ZnIn₂Te₂S₂ (space group P1) by r2SCAN and r2SCAN+rVV10 (remark: signs depend on the cell's orientation) => Pockels coefficient (r61) -0.47 pm/V, Pockels coefficient (r31) 0.37 pm/V, Pockels coefficient (r13) 0.30 pm/V, Pockels coefficient (r51) 0.19 pm/V, Pockels coefficient (r62) 0.15 pm/V, Pockels coefficient (r21) 0.04 pm/V
MoO3 (space group Pc) by r2SCAN and r2SCAN+rVV10 (remark: signs depend on the cell's orientation) => Pockels coefficient (r21) 4.22 pm/V, Pockels coefficient (r62) -3.77 pm/V, Pockels coefficient (r53) -3.30 pm/V, Pockels coefficient (r51) 3.23 pm/V
ZnSc₂GeO₆ (space group R3) by r2SCAN (remark: signs depend on the cell's orientation) => Pockels coefficient (r13) -2.65 pm/V, Pockels coefficient (r51) -1.23 pm/V, Pockels coefficient (r22) -0.93 pm/V, Pockels coefficient (r11) -0.90 pm/V, Pockels coefficient (r33) 0.39 pm/V, Pockels coefficient (r41) -0.09 pm/V
BaLa₂Ge₂S₈ (space group Cc) by r2SCAN and r2SCAN+rVV10 (remark: signs depend on the cell's orientation) => Pockels coefficient (r23) 0.40 pm/V, Pockels coefficient (r51) -0.37 pm/V, Pockels coefficient (r53) -0.24 pm/V, Pockels coefficient (r42) 0.15 pm/V
Ca₃Ga₃NbSi₂O₁₄ (space group P321) by r2SCAN (remark: signs depend on the cell's orientation) => Pockels coefficient (r11) 0.79 pm/V, Pockels coefficient (r41) -0.18 pm/V
Sr₃C₃Te (space group P-6m2) by r2SCAN (remark: signs depend on the cell's orientation) => Pockels coefficient (r22) 2.54 pm/V
TbAl3(BO3)4 (space group R32) by r2SCAN (remark: signs depend on the cell's orientation) => Pockels coefficient (r11) -1.42 pm/V, Pockels coefficient (r41) -0.12 pm/V
Zn2Ge2AsP3 (space group C2) by r2SCAN (remark: signs depend on the cell's orientation) => Pockels coefficient (r12) -2.22 pm/V, Pockels coefficient (r61) -2.19 pm/V, Pockels coefficient (r32) 2.11 pm/V, Pockels coefficient (r43) 2.08 pm/V, Pockels coefficient (r41) 1.87 pm/V, Pockels coefficient (r52) 1.82 pm/V